Computed values

* TiNiSi2 in Pmn21, (100) surface, 5.7 Å film: PBEsol mean nearest-neighbor separation 2.391 angstrom, z_max − z_min of the slab's atomic positions 4.066 angstrom, shortest interatomic distance 2.285 angstrom
* Ga3As2Sb(11-20) slab in P3m1, no. 156, d_slab = 6.2 Å: PBEsol mean nearest-neighbor separation 2.490 angstrom, z_max − z_min of the slab's atomic positions 4.918 angstrom, shortest interatomic distance 2.442 angstrom
* SnPt2Se6 in C2/m, no. 12, two-dimensional structure, 1L: PBE+D3(BJ) mean nearest-neighbor separation 2.538 angstrom, height difference Δz between the highest and lowest atoms 3.053 angstrom, a-axis length 3.747 angstrom, unit-cell edge length b 19.35 angstrom
* Pb in Fm-3m, (001) surface, 12.3 Å film: PBEsol mean nearest-neighbor separation 3.425 angstrom, z_max − z_min of the slab's atomic positions 9.759 angstrom, shortest interatomic distance 3.409 angstrom
* W2AlN(10-10) slab in P63/mmc, no. 194, d_slab = 12.3 Å: PBE mean nearest-neighbor separation 2.253 angstrom, z_max − z_min of the slab's atomic positions 12.18 angstrom, shortest interatomic distance 2.060 angstrom
* HfWN2 in P-6m2, (11-20) surface, 3.7 Å film: PBE mean nearest-neighbor separation 2.041 angstrom, z_max − z_min of the slab's atomic positions 2.525 angstrom, shortest interatomic distance 2.018 angstrom
* MgSnSSe(11-20) slab in R3m, no. 160, d_slab = 5.9 Å: LDA mean nearest-neighbor separation 2.541 angstrom, z_max − z_min of the slab's atomic positions 4.797 angstrom, shortest interatomic distance 2.454 angstrom
* NbO2 in P63/mmc, no. 194, two-dimensional structure, N = 2 layers: PBE+D3(BJ) mean nearest-neighbor separation 2.076 angstrom, height difference Δz between the highest and lowest atoms 7.152 angstrom, mean interlayer d-spacing 4.798 angstrom
* ZrMoN2(11-20) slab in P-6m2, no. 187, d_slab = 6.0 Å: PBEsol mean nearest-neighbor separation 2.062 angstrom, z_max − z_min of the slab's atomic positions 4.594 angstrom, shortest interatomic distance 1.988 angstrom
* FeMoSi2 in P21, (001) surface, 14.0 Å film: PBEsol mean nearest-neighbor separation 2.343 angstrom, z_max − z_min of the slab's atomic positions 12.66 angstrom, shortest interatomic distance 2.256 angstrom
* TiSe(100) slab in Pnma, no. 62, d_slab = 9.6 Å: PBEsol mean nearest-neighbor separation 2.492 angstrom, z_max − z_min of the slab's atomic positions 9.833 angstrom, shortest interatomic distance 2.454 angstrom
* TiGeSi(010) slab in Fdd2, no. 43, d_slab = 10.7 Å: LDA mean nearest-neighbor separation 2.549 angstrom, z_max − z_min of the slab's atomic positions 8.784 angstrom, shortest interatomic distance 2.519 angstrom
* ordered In0.4Ga0.6As(100) slab in C2, no. 5, d_slab = 4.6 Å: PBEsol mean nearest-neighbor separation 2.582 angstrom, z_max − z_min of the slab's atomic positions 3.556 angstrom, shortest interatomic distance 2.499 angstrom
* GaAs, (110)-oriented film, approx. thickness 8 Å, P instead of the outermost As: PBEsol mean nearest-neighbor separation 2.378 angstrom, height difference Δz between the highest and lowest atoms 6.188 angstrom, substituent–host nearest-neighbor distance in the film 2.359 angstrom
* PtPdTe4(001) slab in P21/c, no. 14, d_slab = 6.6 Å: PBEsol mean nearest-neighbor separation 2.680 angstrom, z_max − z_min of the slab's atomic positions 5.093 angstrom, shortest interatomic distance 2.665 angstrom
* CuCl, (110) film, about 9 Å thick, with Br for the outermost Cl: PBEsol mean nearest-neighbor separation 2.277 angstrom, height difference Δz between the highest and lowest atoms 8.267 angstrom, substituent–host nearest-neighbor distance in the film 2.339 angstrom